| Compound | System | Functional | Remark | Result |
|---|---|---|---|---|
| a-InGaO (In:Ga = 1:2) | O atom (bonded to 2 In and 1 Ga; 2.81 Å from the defect) at interstitial H (charge -1; as a hydroxyl; nearest metals Ga at 2.4 Å, Ga at 2.5 Å, Ga at 2.6 Å, Ga at 2.6 Å and In at 2.8 Å) | LAK on r2SCAN geometries | such values missed their lab check; a learned potential made the glass; metals trap two of the electrons, and in HSE06 such forms are almost never as stable as charge +1; includes a lasting rearrangement of the glass | quadrupole coupling C_Q of ¹⁷O 5.07 MHz |
| a-InGaZnO (In:Ga:Zn = 1:4:1) | O atom (bonded to 1 In, 1 Ga and 1 Zn; 3.88 Å from the defect) at an O vacancy holding one H (charge +1; as H on metal; the missing O was bonded to 2 Ga and 1 Zn; nearest metals Ga at 1.9 Å, Ga at 1.9 Å, Zn at 2.3 Å, Zn at 3.6 Å and Zn at 3.7 Å) | LAK on r2SCAN geometries | such values missed their lab check; a learned potential made the glass | quadrupole coupling C_Q of ¹⁷O 3.76 MHz |
| a-InZnO (In:Zn = 2:1) | O atom (neighbours Zn at 1.94 Å (which has 4 O), Zn at 1.98 Å (4 O), In at 2.04 Å (5 O); 3.44 Å from the defect) at interstitial H (charge -1; as H on metal; nearest metals Zn at 1.7 Å, In at 1.9 Å, Zn at 2.8 Å, Zn at 3.0 Å and Zn at 3.4 Å) | LAK on r2SCAN geometries | such values missed their lab check; a learned potential made the glass; usually not the lowest form at this charge; includes a lasting rearrangement of the glass | quadrupole coupling C_Q of ¹⁷O 4.38 MHz; field-gradient asymmetry η 0.78 |